First-principles data

We ran hybrid DFT (HSE06) on a Ge vacancy with added 3 H near the interface of pseudomorphic Si0.5Ge0.5 on Si(001) (Si0.5Ge0.5 side of interface 1, d = 3.5 Å) (remark: one site in one model; this method missed its lab check) and found that its 0/-1 CTL relative to the Si0.5Ge0.5 VBM is 0.31 eV. We ran DFT (r2SCAN) on a Zn atom (bonded to 4 O; 3.59 Å from the defect) at an O vacancy holding one H (charge -1; as H on metal; the missing O was bonded to 2 Ga and 1 Zn; nearest metals Zn at 1.7 Å, Ga at 1.7 Å, Ga at 2.1 Å, Zn at 3.4 Å and Ga at 3.5 Å) in amorphous GaZnO_x (Ga/Zn = 1/1) (remark: not checked against measurements; a learned potential made the glass; metals trap two of the electrons; without the cell's charged background, about 0.2 eV higher per unit of positive charge; with the core hole its sign may differ) and found that its initial-state contribution to the Zn 1s binding energy shift from the average over Zn atoms in the defect-free film is 0.11 eV and its change in the atom's initial-state Zn 1s binding energy on introducing the defect is -0.07 eV. When adsorbed CH3OH → adsorbed CH2OH + adsorbed H on η2-CuAl(001) with Al/Cu termination, lattice axes labelled so that b < c < a is calculated with harmonic transition-state theory on RPBE//rev-vdW-DF2, the lg(k_fwd/s⁻¹) at 200 °C is -3.9, the lg(k_fwd/s⁻¹) at 300 °C is -1.2, the lg(k_fwd/s⁻¹) at 400 °C is 0.7, the log10 of the reverse rate coefficient in s⁻¹ per surface site at 300 °C, for unit coverages of the reacting species is -0.5 and the reactive sticking coefficient at 300 °C (log10) is -13.8. We ran r²SCAN on HSE06 geometries on the Si-Li pair (Si_Ga–Li_Ga) in monoclinic Ga2O3 (charge +1, spin 1, on the Ga site with 4 O at a mean 1.84 Å and the Ga site with 4 O at a mean 1.84 Å, about C1 symmetry, nucleus: O with 2 Ga at 1.90 to 2.01 Å and 1 Li at 1.95 Å, 2.95 Å from the atom with the most spin) and found that its oxygen-17 quadrupole coupling constant (QCC) is -10.7 MHz and its local spin population from Voronoi analysis is 0.756 electrons. When a shorted thin-film capacitor of wurtzite-structured Al0.67Sc0.33N(0001) with Ti-terminated TiN(111) as top and bottom electrodes (8 cation planes thick, ordered alloy with zigzag chains of the rarer cation, rock-salt TiN strained to fit the film, abrupt single-domain model, polarized from bottom to top, with one N vacancy in the layer of cation plane 2 from the bottom, one per 55 Å², neutral cell) is calculated with LDA on r²SCAN+rVV10 geometries (remark: not checked against measurements; the electrode is strained by up to 5.6%), the formation energy of a vacancy with respect to N2 at 0 K, without correction is 4.97 eV. When a C atom (in C3H9O4Si; bonded to 3 H and C) of the adsorbed product of the step O-SiHMe(OEt)* + O3 → O-SiH(OEt)(OOOMe)* (earlier: SiHMe(OEt)2 binds at O-H and loses OEt as EtOH) on (101) face of alpha-cristobalite SiO2 carrying 4.9 hydroxyls per square nanometre as single silanols (coverage 0.61 × 10¹⁴ cm⁻²) is calculated with HSE06 ΔSCF on r²SCAN+rVV10 geometries (remark: its lab check passed, but had no case like this; the product may have lower forms), the E_B(C 1s) (adsorbate-free surface E_vac = 0, calibrated to one experimental line) is 290.49 eV. We ran DFT (r2SCAN) on an extra rhodium atom in compacted amorphous SiO2 (charge state q = 0, arithmetic mean over cells) (remark: not checked against measurements; the glass is a bond-switching model) and found that its diffusion barrier for 10 Å of travel starting at the global-minimum site is 1.09 eV. We ran RPBE on r²SCAN geometries on vacancy-mediated Co diffusion in Si2Zr (No. 63) (replacing Si, paired with a vacancy on the Si sublattice, axis lengths c < a < b) (remark: the same calculation in r2SCAN missed its lab check) and found that its E_a for diffusion at constant c_v is 1.12 eV. We ran r²SCAN+rVV10 on In(CH3)3 adsorbed on the clean GaSb(110) surface (coverage 0.63 per nm², reacted: split into InC2H6 (on Sb) and CH3 (on Ga), 1 In-C bond opened) (remark: this method missed its lab check) and found that its reactive adsorption energy from the gas (negative if exothermic) is -1.68 eV. When N on O's site next to a vacancy of Al in θ-Al2O3 (C2/m) (charge +4, at a 3-fold site of O, Cs symmetry, local vibrational mode: the highest of 3) is calculated with HSE06 at r²SCAN's lattice (remark: its lab check passed, but had no case like this; the structure may be metastable in r2SCAN), the harmonic vibrational frequency (100-site supercell, single k-point) is 1515 cm⁻¹. We ran PBE0-D3(BJ)/SMD//B3LYP-D4 on hydrolysis of the Ge–O bond of Ge(OH)3-OSiH3 (a cluster model of SiGe oxide) in aqueous solution (no further explicit waters, etchant at 1 mol/L, direct path with no adduct) (remark: this method missed its lab check) and found that its free energy of the pre-reaction complex with respect to the isolated reactants at 25 °C is 9.1 kJ/mol, its Gibbs free energy of the TS relative to separated reactants, Ge-O formation with Ge-O cleavage and H transfer, at 25 °C is 103.0 kJ/mol and its ΔG_PC relative to isolated reactants (T = 25 °C) is 21.9 kJ/mol. When the gas-phase oxidative addition TaHCp2 + CH4 → TaH2(CH3)Cp2 is calculated with ωB97X-D3(BJ), the Hirshfeld charge of the tantalum atom in the product is 0.33 e.